First-principles data

DFT (LDA) predicts that the (11-20) surface of PdAg5Sn2 (P3m1) (7.7 Å film) (remark: doubtful: it includes the strain energy of another functional's geometry) has a surface energy of 1.0 J/m2.
DFT-PBEsol predicts that RhAl3S6 (11-20) (R-3, rhombohedral) (6.0 Å thick layer) has a surface energy of 0.7 J/m2.
DFT (r2SCAN) predicts that IrCo2Ni2Al5 (110) (P4mm, tetragonal) (6.1 Å thick layer) has a surface energy of 2.0 J/m2.
hybrid DFT (HSE06) gives the (10-10) surface of Pb3Se2Te (P-3m1) (11.4 Å film) a surface energy of 0.3 J/m2.
DFT-PBEsol predicts that CrRh3 (11-20) (P-6m2, hexagonal) (5.3 Å thick layer) has a surface energy of 3.1 J/m2.
DFT (r2SCAN) gives the (100) surface of Ti2RuNiGe2 (Pmn21) (5.7 Å film) (remark: doubtful: the cells may differ in a second way, such as a distortion that only some of them made, so their differences needn't come from the stated change) a surface energy of 2.1 J/m2.
hybrid DFT (HSE06) predicts that the (010) surface of CrIr5 (Cmmm) (22.7 Å film) (remark: doubtful: it includes the strain energy of another functional's geometry) has a surface energy of 3.2 J/m2.
HISS gives La2TaN3O (100) (Immm, orthorhombic) (7.9 Å thick layer) (remark: doubtful: it includes the strain energy of another functional's geometry) a surface energy of 1.3 J/m2.
DFT (r2SCAN) gives the (110) surface of Y2ZrAs3 (I4/mmm) (5.6 Å film) a surface energy of 0.7 J/m2.
PBEsol+D3 predicts that Rb2CdO2 (001) (Pbcn, orthorhombic) (9.4 Å thick layer) (remark: doubtful: it includes the strain energy of another functional's geometry) has a surface energy of 0.6 J/m2.
DFT-PBEsol predicts that the (010) surface of BaSrGe2 (Pmc21) (6.3 Å film) has a surface energy of 0.6 J/m2.
DFT (r2SCAN) gives Pb4SnTe5 (100) (I4/mmm, tetragonal) (6.8 Å thick layer) a surface energy of 0.5 J/m2.
DFT-PBEsol gives Zr3Rh2PdAl3 (10-10) (P-62m, hexagonal) (6.2 Å thick layer) a surface energy of 2.2 J/m2.
rev-vdW-DF2 predicts that FeAlGe (001) (P4/nmm, tetragonal) (16.4 Å thick layer) (remark: doubtful: it includes the strain energy of another functional's geometry) has a surface energy of 1.6 J/m2.
EAM (force field) gives TiPdNiAl (110) (F-43m, cubic) (6.4 Å thick layer) a surface energy of 1.3 J/m2.
PET-OMat-S (machine-learned potential) predicts that FePt3Ga (100) (C2/c, monoclinic) (4.4 Å thick layer) has a surface energy of 1.3 J/m2.
MS0 gives MgYAu2 (110) (P4/mmm, tetragonal) (9.6 Å thick layer) a surface energy of 0.9 J/m2.
PET-MAD-S 1.6+D3(BJ) (machine-learned potential) predicts that BaCaCdPAs (010) (Cmc2_1, orthorhombic) (8.6 Å thick layer) has a surface energy of 0.9 J/m2.
hybrid DFT (HSE06) predicts that CaMnAsH (100) (P4/nmm, tetragonal) (5.7 Å thick layer) (remark: doubtful: it includes the strain energy of another functional's geometry) has a surface energy of 0.9 J/m2.
SevenNet-0 (machine-learned potential) gives HfPd4In3 (100) (I4/mmm, tetragonal) (6.9 Å thick layer) a surface energy of 0.9 J/m2.
DFT-PBEsol predicts that TiIrGe (010) (Pnma, orthorhombic) (5.9 Å thick layer) has a surface energy of 2.2 J/m2.
DFT (r2SCAN) gives a (11-20) slab of Mo2C (dimolybdenum carbide) (R-3m, rhombohedral) (10.4 Å thick layer) a surface energy of 3.4 J/m2.
DFT-PBEsol predicts that the (11-20) surface of InAlSb2 (R3m) (9.0 Å film) has a surface energy of 0.5 J/m2.
DFT (r2SCAN) gives the (10-11) surface of Fe2CoNi2 (R-3m) (6.4 Å film) a surface energy of 2.4 J/m2.
hybrid DFT (HSE06) gives In3Te2 (11-20) (R-3m, rhombohedral) (4.3 Å thick layer) (remark: doubtful: it includes the strain energy of another functional's geometry) a surface energy of 0.2 J/m2.
DFT-PBEsol predicts that RuPSe (010) (P2_1/c, monoclinic) (5.9 Å thick layer) has a surface energy of 1.4 J/m2.
PET-MAD-S 1.6 (machine-learned potential) predicts that YSc5S6 (010) (C2/m, monoclinic) (11.0 Å thick layer) has a surface energy of 1.2 J/m2.
r2SCAN+SOC predicts that Ag3Cu (110) (P4/mmm, tetragonal) (6.0 Å thick layer) has a surface energy of 1.1 J/m2.
DFT-PBEsol predicts that Sc2Co2Zn (100) (Immm, orthorhombic) (9.8 Å thick layer) has a surface energy of 1.9 J/m2.
DFT (LDA) gives CaBiO2I (110) (Cmcm, orthorhombic) (15.7 Å thick layer) (remark: doubtful: it includes the strain energy of another functional's geometry) a surface energy of 0.9 J/m2.
r2SCAN+SOC gives Rb2PdF3Cl (110) (Amm2, orthorhombic) (8.9 Å thick layer) (remark: doubtful: it includes the strain energy of another functional's geometry) a surface energy of 0.3 J/m2.
PET-OMat-S (machine-learned potential) predicts that Sc6ZnSe5 (010) (C2/m, monoclinic) (11.4 Å thick layer) has a surface energy of 0.8 J/m2.